Pd2SiSe4 [I422, no. 97] by rev-vdW-DF2 → enthalpy of formation -0.35 eV per atom